BaSbO₂Cl [P4/nmm] was studied in r2SCAN+rVV10, where its volumetric mass density equals 5.49 g/cm³, its energy above the lowest-energy combination of other phases equals 168 meV atom⁻¹ and its cohesive energy of the solid equals 4.63 eV/atom.
Cu₃Zn₄S₆ [P3m1] was studied in r²SCAN, where its volumetric mass density equals 4.56 g/cm³, its energy above the lowest-energy combination of other phases equals 21 meV atom⁻¹, its cohesive energy of the solid equals 3.40 eV/atom and its D(EF) equals 0.28 per eV per atom.
CaLu₂S₄ [Imma] was studied in r²SCAN, where its volumetric mass density equals 5.12 g/cm³, its energy above the lowest-energy combination of other phases equals 26 meV atom⁻¹ and its cohesive energy of the solid equals 5.57 eV/atom. In experiments on CaLu2S4 (orthorhombic, Pnma), the density is 5.41 g/cm³.
CoAlO₃ [R3̄] was studied in r²SCAN, where its volumetric mass density equals 5.22 g/cm³, its energy above the lowest-energy combination of other phases equals 49 meV atom⁻¹ and its cohesive energy of the solid equals 5.64 eV/atom.
Li2BaLaGe3 [Cmcm] was studied in PBE, where its volumetric mass density equals 5.04 g/cm³, its energy above the lowest-energy combination of other phases equals 42 meV atom⁻¹, its cohesive energy of the solid equals 3.52 eV/atom and its D(EF) equals 0.46 per eV per atom.
PON [P4̄] was studied in r²SCAN, where its volumetric mass density equals 2.70 g/cm³, its energy above the lowest-energy combination of other phases equals 106 meV atom⁻¹ and its cohesive energy of the solid equals 4.85 eV/atom.
Within r²SCAN, CaPtH₄ [C2/c] is found to have a volumetric mass density of 6.20 g/cm³, an energy above the lowest-energy combination of other phases of -14 meV atom⁻¹ and a cohesive energy of the solid of 3.43 eV/atom.
La₂TbAl₆ [C2/m] was studied in r²SCAN, where its volumetric mass density equals 4.75 g/cm³, its energy above the lowest-energy combination of other phases equals 49 meV atom⁻¹ and its D(EF) equals 0.43 per eV per atom.
NaLi₂Ag [P4/mmm] was studied in LDA, where its volumetric mass density equals 3.14 g/cm³ and its D(EF) equals 0.34 per eV per atom.
Within r²SCAN, CaCu2 [Imma] is found to have a volumetric mass density of 5.09 g/cm³, an energy above the lowest-energy combination of other phases of 21 meV atom⁻¹, a cohesive energy of the solid of 3.38 eV/atom and a D(EF) of 0.36 per eV per atom.
Within PBEsol, ThRhAs [Pnma] is found to have a volumetric mass density of 11.22 g/cm³ and a D(EF) of 0.21 per eV per atom.
Ba₂NbO₄ [I4/mmm] was studied in r2SCAN+rVV10, where its volumetric mass density equals 6.43 g/cm³, its energy above the lowest-energy combination of other phases equals 3 meV atom⁻¹, its cohesive energy of the solid equals 6.32 eV/atom and its D(EF) equals 0.29 per eV per atom.
CaNiSiH [P4/nmm] was studied in r2SCAN+rVV10, where its volumetric mass density equals 3.62 g/cm³, its cohesive energy of the solid equals 4.16 eV/atom and its D(EF) equals 0.306 per eV per atom.
ErIr₂Si₂ [I4/mmm] was studied in r²SCAN, where its volumetric mass density equals 12.50 g/cm³, its energy above the lowest-energy combination of other phases equals -86 meV atom⁻¹ and its D(EF) equals 0.35 per eV per atom.
DyCoGa₅ [P4/mmm] was studied in r²SCAN, where its volumetric mass density equals 8.04 g/cm³, its energy above the lowest-energy combination of other phases equals -2 meV atom⁻¹ and its D(EF) equals 0.26 per eV per atom.
Within r2SCAN+rVV10, sudburyite (PdSb) [P6₃/mmc] is found to have a volumetric mass density of 9.31 g/cm³, an energy above the lowest-energy combination of other phases of -28 meV atom⁻¹, a cohesive energy of the solid of 4.05 eV/atom and a D(EF) of 0.40 per eV per atom. Experiment gives it a density of 9.41 g/cm³ (sudburyite, calculated from X-ray cell).
Within r²SCAN, Pd₄Sn [I4/m] is found to have a volumetric mass density of 11.47 g/cm³, an energy above the lowest-energy combination of other phases of 2 meV atom⁻¹, a cohesive energy of the solid of 4.34 eV/atom and a D(EF) of 0.44 per eV per atom.
Within r²SCAN, LiInF₄ [Pbcn] is found to have a volumetric mass density of 4.75 g/cm³, an energy above the lowest-energy combination of other phases of -23 meV atom⁻¹ and a cohesive energy of the solid of 4.20 eV/atom.
Within r²SCAN, CdSO₄ [I4̄] is found to have a volumetric mass density of 3.95 g/cm³ and a cohesive energy of the solid of 4.02 eV/atom. Measurements on CdSO4 (Pmn21) find a density of 4.691 g/cm³ (given as specific gravity).
Within PBE, Ru4SiAs [P21/m] is found to have a volumetric mass density of 10.23 g/cm³, an energy above the lowest-energy combination of other phases of 87 meV atom⁻¹, a cohesive energy of the solid of 5.98 eV/atom and a D(EF) of 0.87 per eV per atom.
CaCu5-type LaCu₅ was studied in r²SCAN, where its volumetric mass density equals 8.14 g/cm³, its energy above the lowest-energy combination of other phases equals -17 meV atom⁻¹, its cohesive energy of the solid equals 4.04 eV/atom and its D(EF) equals 0.63 per eV per atom.
TiNiBi [F4̄3m] was studied in r2SCAN+rVV10, where its volumetric mass density equals 9.52 g/cm³, its energy above the lowest-energy combination of other phases equals 102 meV atom⁻¹, its cohesive energy of the solid equals 4.36 eV/atom and its D(EF) equals 0.74 per eV per atom.
LaCuAs₂ [Fmm2] was studied in r²SCAN, where its volumetric mass density equals 6.98 g/cm³, its energy above the lowest-energy combination of other phases equals -19 meV atom⁻¹, its cohesive energy of the solid equals 4.38 eV/atom and its D(EF) equals 0.18 per eV per atom.
Within PBEsol, FeCo₂Sn₂S₂ [C2/m] is found to have a volumetric mass density of 7.55 g/cm³ and a D(EF) of 0.06 per eV per atom.
Within r2SCAN+rVV10, Ca2Mg2CuP3 [P-6m2] is found to have a volumetric mass density of 2.89 g/cm³ and a cohesive energy of the solid of 3.76 eV/atom.
Within r2SCAN+rVV10, In3SnCl5 [Pc] is found to have a volumetric mass density of 3.88 g/cm³, an energy above the lowest-energy combination of other phases of 78 meV atom⁻¹ and a cohesive energy of the solid of 3.02 eV/atom.
ErLuCl₆ [R3̄] was studied in r²SCAN, where its volumetric mass density equals 4.21 g/cm³ and its energy above the lowest-energy combination of other phases equals 22 meV atom⁻¹.
LaIrAl [P4/nmm] was studied in r²SCAN, where its volumetric mass density equals 9.10 g/cm³, its energy above the lowest-energy combination of other phases equals 28 meV atom⁻¹, its cohesive energy of the solid equals 5.74 eV/atom and its D(EF) equals 0.72 per eV per atom.
CsLiBr2 [P4/nmm] was studied in r2SCAN+rVV10, where its volumetric mass density equals 3.85 g/cm³, its energy above the lowest-energy combination of other phases equals 1 meV atom⁻¹ and its cohesive energy of the solid equals 3.24 eV/atom.
Within r²SCAN, Eu₂H₂S [P3̄m1] is found to have a volumetric mass density of 5.93 g/cm³, an energy above the lowest-energy combination of other phases of 20 meV atom⁻¹, a cohesive energy of the solid of 3.77 eV/atom and a D(EF) of 0.54 per eV per atom.
ScIr₄In₄ [P3̄m1] was studied in r²SCAN, where its volumetric mass density equals 12.90 g/cm³, its energy above the lowest-energy combination of other phases equals 27 meV atom⁻¹, its cohesive energy of the solid equals 5.13 eV/atom and its D(EF) equals 0.30 per eV per atom.
Within r²SCAN, SrBeSi [P6₃/mmc] is found to have a volumetric mass density of 3.19 g/cm³, an energy above the lowest-energy combination of other phases of 43 meV atom⁻¹, a cohesive energy of the solid of 3.75 eV/atom and a D(EF) of 0.22 per eV per atom.